Computed values

| crystal | space group | functional | net magnetization [μB per atom] |
|---|---|---|---|
| ScMo2C2H | Immm, No. 71 | PBEsol | 0.0 |